triclinic C$_6$H$_8$Cu$_2$Mo$_3$N$_6$O$_{10}$ [P-1]
functional: r2SCAN+rVV10
elastic stiffness constant C$_{45}$: 0.8 GPa
elastic stiffness constant C$_{46}$: -6.6 GPa
elastic stiffness constant C$_{56}$: 2.3 GPa

tetragonal ZnMo$_8$O$_{10}$ [I4$_1$]
functional: r2SCAN+U
distance between the nearest zinc and oxygen atoms: 1.93 Å
distance between the nearest molybdenum and oxygen atoms: 2.06 Å